Calculated properties

r²SCAN predicts that AgCrHfSe4 (Imma) has a bulk/shear modulus ratio of 3.14, a compressional wave velocity of 3.86 km s⁻¹, a transverse wave speed cT of 1.83 km s⁻¹, an average sound velocity of 2.06 km s⁻¹, a TD of 213 K and a minimum lattice thermal conductivity of 0.51 W/(m·K).
r²SCAN predicts that hexagonal TbZnSn (P6₃/mmc, no. 194) has a shear modulus of 50.0 GPa, a Young's modulus of elasticity of 122 GPa, a Poisson coefficient of 0.22, a ρ of 8.21 g/cm3, a modulus of hydrostatic compression of 68.5 GPa and an elastic anisotropy index Aᵁ of 0.50.
r²SCAN+U predicts that orthorhombic Li₄CoF₆ (Cmcm, no. 63) has a volume per atom of 8.8 Å³ per atom.
r²SCAN predicts that hexagonal CaLaCo₄Si₂ (P6̄m2, no. 187) has a N_3d(EF) of Ca in states/(eV·Ca atom) of 0.25, a N_5d(EF) of La in states/(eV·La atom) of 1.20, a N_4f(EF) of La in states/(eV·La atom) of 0.073, a N_3d(EF) of Co in states/(eV·Co atom) of 0.56 and a N_3p(EF) of Si in states/(eV·Si atom) of 0.20.
r²SCAN+rVV10 gives tetragonal CaMgBi (I4/mmm, no. 139) an absorptive part of the interband relative permittivity at 3 eV of 20 and an absorptive part of the interband relative permittivity at 5 eV of 7.8.
r²SCAN+rVV10 predicts that tetragonal CaZnBi₂ (I4/mmm, no. 139) has a ΔEf of -0.46 eV/atom.
r²SCAN gives tetragonal SrCaRu₂Ge₂ (P4mm, no. 99) an absorptive part of the interband relative permittivity at 0.5 eV of 1.5, an absorptive part of the interband relative permittivity at 0.75 eV of 12, an absorptive part of the interband relative permittivity at 1 eV of 41, an absorptive part of the interband relative permittivity at 1.25 eV of 26, an absorptive part of the interband relative permittivity at 1.5 eV of 22 and an absorptive part of the interband relative permittivity at 2 eV of 14.
HSE gives orthorhombic Fr₂NiPo₂ (Immm, no. 71) a theoretical Eg (direct) of 1.46 eV, a theoretical energy gap including spin-orbit interaction of 0.56 eV and a theoretical lowest direct energy gap with spin–orbit effects of 0.83 eV.
r²SCAN gives monoclinic Li₃GeF₇ (Cm, no. 8) an energy above hull (E_hull) of 72 meV/atom, a cohesive energy per atom of 4.27 eV/atom and a ρ of 2.98 g/cm3.
r²SCAN+rVV10 gives monoclinic AgMnSnTe₃ (P2₁/m, no. 11) a mean atoms-in-molecules (AIM) charge on Ag of 0.13 e, a mean atoms-in-molecules (AIM) charge on Mn of 0.94 e, a mean atoms-in-molecules (AIM) charge on Sn of 0.74 e and a mean atoms-in-molecules (AIM) charge on Te of -0.60 e.
r²SCAN gives tetragonal CaSc₂Ru (P4/mmm, no. 123) a C11 of 154 GPa, a C12 of 16.2 GPa, a C13 of 30.8 GPa, a C33 of 76.8 GPa, a C44 of 23.4 GPa and a C66 of 18.6 GPa.
r²SCAN gives tetragonal FePdSi (P4/nmm, no. 129) a plasma energy of 2.66 eV, an rms band velocity at the Fermi level of 4.06 ×10⁵ m/s, a ρ0λ product of 34.7 ×10⁻¹⁶ Ω m², a lowest plasma frequency ωp of 2.34 eV, a maximum plasma energy ħω_p of 2.80 eV and an electrical resistivity times electron mean free path (ρ·λ) for transport along the best axis of 30.7 ×10⁻¹⁶ Ω m².
r²SCAN predicts that Pt2Cu5 (C2/m) has an ε1 at 633 nm of -10 and an imaginary relative permittivity (2nk) at 633 nm of 19.
r²SCAN+rVV10 predicts that monoclinic Pb₂PaCl₈ (C2/m, no. 12) has a theoretical Eg (direct) of 1.25 eV and a theoretical energy gap including spin-orbit interaction of 0.81 eV.
r²SCAN+rVV10 gives monoclinic FrRbCu₂Te₂ (Cm, no. 8) a mean atoms-in-molecules (AIM) charge on Fr of 0.74 e, a mean atoms-in-molecules (AIM) charge on Rb of 0.80 e, a mean atoms-in-molecules (AIM) charge on Cu of 0.09 e and a mean atoms-in-molecules (AIM) charge on Te of -0.86 e.
r²SCAN predicts that orthorhombic ordered Mg₁.₅Zn₄.₅Pd (Immm, no. 71) has an abs. cross section per particle volume (small sphere in water, 400–700 nm) of 13 μm²/μm³ and an abs. cross section per particle volume (small sphere in water, 700–1350 nm) of 2.7 μm²/μm³.